Simulation summary

Q: What does PBEsol ΔSCF on r²SCAN+rVV10 geometries give for an I atom (bonded to H, and to Ni of the surface) of intact adsorbed HI on clean (010) face of orthorhombic NiSi (Pnma, shortest axis b) (surface concentration Γ = 0.89 nm⁻²) (remark: its lab check passed, but had no case like this; the thin slab distorts; the surface is metastable, as it has a lower form; at best metastable, as a reacted form is lower)?
A: The I 3d5/2 core-level binding energy relative to EF (calibrated against one experimental peak) is 620.80 eV.

Task: estimate the HSE06 ΔSCF on r²SCAN+rVV10 geometries result for an I atom (in I3Ti; bonded to Ti, and to 2 Zr of the surface) of reacted TiI4 (split into I3Ti (on O and Zr) and I (on Zr)) on clean (-111) face of ZrO2 in the monoclinic phase (surface concentration Γ = 0.75 nm⁻²) (remark: its lab check passed, but had no case like this; other products may be lower).
Answer: binding energy Eb of the iodine 3d5/2 level with respect to the vacuum level of the surface without adsorbates (calibrated to one measured line) 624.62 eV

Task: estimate the RPBE ΔSCF on r²SCAN+rVV10 geometries result for an I atom (in I3Ti; bonded to Ti) of reacted TiI4 (split into I3Ti (on Ir and O) and I (on Ir)) on (111) surface of iridium with 25% of its fcc hollows occupied by oxygen in a 2×2 superstructure (surface concentration Γ = 0.98 nm⁻²) (remark: its lab check passed, but had no case like this; other products may be lower).
Answer: I 3d5/2 core-level binding energy relative to EF (calibrated against one experimental peak) 618.58 eV